Compound, Space group, System, Functional, G0W0(HSE06) quasiparticle gap including SOC [eV], Conduction band edge spin splitting (HSE06+G0W0 with SOC) [eV], "Energy of the lowest unoccupied d state above the CBM (G0W0 on HSE06, with SOC) [eV]"
orthorhombic Ag3Ni2F7, "Amm2, No. 38", start: HSE06, spin-polarised G0W0 from HSE06 (with PBE+U's spin-orbit coupling added), 4.60, 0.00, 2.78